## amorphous SiO2 with 4.1 OH per nm², reaction OH* + Si(OH)(OtBu)3 → C12H27O4Si* + H2O (Si(OH)(OtBu)3 = tris(tert-butoxy)(hydroxy)silane), 1.45 nm² cell, gas at 10 Pa
transition-state theory on HSE06-D3(BJ)//r²SCAN+rVV10 results
remark: r2SCAN+rVV10 missed its lab check on sticking probabilities; one patch of a glass that a learned potential made; the slab has a lower form; with estimated vibrations
log10 of the net rate per site in s⁻¹, ignoring competing reactions (150 °C): -5.2
log10 of the net rate per site in s⁻¹, ignoring competing reactions (250 °C): -2.6
log10 of the net rate per site in s⁻¹, ignoring competing reactions (350 °C): -2.6
log10 of the net rate per site in s⁻¹, ignoring competing reactions (450 °C): -2.7